monoclinic HfO<sub>2</sub>, Hf vacancy defect adjacent to substitutional S on the O site, charge -1, spin 1/2, on the O site with 3 Hf at a mean 2.08 Å, about C1 symmetry, nucleus: O with 3 Hf at 2.05 to 2.10 Å, 2.76 Å from the atom with the most spin / r2SCAN on HSE06 geometries (remark: this charge is never the stable one; in a test radical the isotropic part was over 25% off the all-electron value) / ¹⁷O hyperfine coupling (A<sub>xx</sub> + A<sub>yy</sub> + A<sub>zz</sub>)/3: -7.68 MHz / anisotropic part b of the ¹⁷O hyperfine interaction (A∥ = a<sub>iso</sub> + 2b): -2.19 MHz